Simulation summary

| Crystal | Space group | Case | Theory | Vacuum work function [eV] |
|---|---|---|---|---|
| Fe2CoNi | P4/mmm | (110) surface, 4.1 Å film | LDA | 4.85 |